We ran r2SCAN+rVV10 on monoclinic C15H14O6 (P21) and found that its volume is 8.8 A^3/atom. We ran r2SCAN+U on trigonal Ba6Co11Ga2O26 (P-3m1) and found that its electron effective mass is 9.00 m_e. When triclinic LaFeSn2 (P-1) is calculated with r2SCAN, the magnitude of the Fe spin magnetic moment with spin-orbit coupling is 2.58 μB. When trigonal AgMoSbO6 (P-31c) is calculated with r2SCAN shifted to the HSE06 gap, the index of refraction at 589 nm for light polarized perpendicular to the c-axis is 3.00 and the refractive index along the c axis at 589 nm is 2.86.